DFT results

When a ZrSSe (S-Zr-Se from the bottom) on ZrS2 bilayer in AbC AbC stacking (stacking notation starts at the bottom, capitals mark anions, common in-plane lattice imposed on the layers) is calculated with DFT-LDA (remark: not checked against measurements), the interlayer distance between facing atomic planes is 2.766 Å, the dipole potential step (upper vacuum relative to lower vacuum) is -38.9 mV, the interlayer shear mode frequency in the rigid-layer approximation is 20.8 cm^-1 and the LB mode frequency (rigid-layer approximation) is 43.4 cm^-1.
We ran r2SCAN+rVV10 on a bilayer of WSiGeN4 (N-Si-N-W-N-Ge-N from the bottom) in AbBcBbA BaAcAaB stacking (stacking written from the bottom layer up, anion sites capitalized) and found that its interlayer distance between facing atomic planes is 2.830 Å, its interlayer shear mode frequency in the rigid-layer approximation is 20.6 cm^-1 and its LB mode frequency (rigid-layer approximation) is 28.8 cm^-1.
We ran DFT-LDA on a bilayer of GaSe-type GaInS2 (S-In-Ga-S from the bottom) on GaSe-type GaInS2 (S-Ga-In-S from the bottom) in AbbA BccB stacking (stacking written from the bottom layer up, anion sites capitalized) (remark: not checked against measurements) and found that its interlayer distance between facing atomic planes is 2.877 Å, its dipole potential step (upper vacuum relative to lower vacuum) is -8.3 mV, its interlayer shear mode frequency in the rigid-layer approximation is 15.6 cm^-1, its LB mode frequency (rigid-layer approximation) is 28.2 cm^-1 and its average electrostatic potential at the top-layer atoms relative to the bottom-layer atoms is -8.9 mV.
When an antiparallel bilayer of MoGe2N4 in AbBcBbA BaAcAaB stacking (stacking written from the bottom layer up, anion sites capitalized) is calculated with rev-vdW-DF2 (remark: not checked against measurements), the interlayer distance between facing atomic planes is 2.801 Å, the interlayer shear mode frequency in the rigid-layer approximation is 20.7 cm^-1 and the LB mode frequency (rigid-layer approximation) is 29.0 cm^-1.
We ran rev-vdW-DF2 on HfSSe (S-Hf-Se upward) on HfSe2, AbC AcB stacked heterobilayer (stacking notation starts at the bottom, capitals mark anions, common in-plane lattice imposed on the layers) (remark: not checked against measurements; sensitive to the choice of valence shells) and found that its interlayer distance between facing atomic planes is 3.070 Å.
We ran r2SCAN+rVV10 on a bilayer of GaSe-type Ga2SSe (S-Ga-Ga-Se from the bottom) on GaSe in AbbA BaaB stacking (stacking notation starts at the bottom, capitals mark anions, common in-plane lattice imposed on the layers) (remark: not checked against measurements) and found that its interlayer distance between facing atomic planes is 3.270 Å, its dipole potential step (upper vacuum relative to lower vacuum) is 203.7 mV, its interlayer shear mode frequency in the rigid-layer approximation is 13.4 cm^-1, its LB mode frequency (rigid-layer approximation) is 26.2 cm^-1 and its 2D electron density lost by the bottom layer to the top layer is 0.40 ×10¹² cm⁻².
We ran r2SCAN+rVV10 on a bilayer of GaSe-type GaInS2 (S-Ga-In-S from the bottom) on GaSe in AbbA BaaB stacking (stacking notation starts at the bottom, capitals mark anions, common in-plane lattice imposed on the layers) (remark: not checked against measurements) and found that its interlayer distance between facing atomic planes is 3.243 Å, its dipole potential step (upper vacuum relative to lower vacuum) is -404.6 mV, its interlayer shear mode frequency in the rigid-layer approximation is 13.8 cm^-1, its LB mode frequency (rigid-layer approximation) is 26.9 cm^-1 and its 2D electron density lost by the bottom layer to the top layer is 0.64 ×10¹² cm⁻².
When an AbC AbC-stacked parallel bilayer of CdI2-structured ZnCl2 on PtS2 (stacking notation starts at the bottom, capitals mark anions, common in-plane lattice imposed on the layers) is calculated with r2SCAN+rVV10 (remark: not checked against measurements), the interlayer distance between facing atomic planes is 3.083 Å, the dipole potential step (upper vacuum relative to lower vacuum) is 184.5 mV, the LB mode frequency (rigid-layer approximation) is 31.3 cm^-1 and the 2D electron density lost by the bottom layer to the top layer is -4.93 ×10¹² cm⁻².